- Si (elemental silicon), H-Pd pair (H_i–Pd_Si), charge 0, spin 1/2, about C1 symmetry, nucleus: Si with 1 H at 1.70 Å, 3 Si at 2.32 to 2.37 Å and 1 Pd at 2.44 Å, 4.04 Å from the atom with the most spin: PBEsol on HSE06 geometries (remark: the isotropic part lacks core polarization) Fermi-contact hyperfine coupling a for silicon-29 -17.3 MHz, b(²⁹Si) (A∥ = a + 2b) -9.52 MHz